First-principles data

r²SCAN run on monoclinic LaV3O9 (space group #11), hole trapped by its own lattice distortion finished: trapping energy E_trap = 0.57 eV, energy level above the valence band maximum = 1.34 eV, energy cost of the lattice distortion = 0.77 eV, hopping energy barrier E_hop = 0.22 eV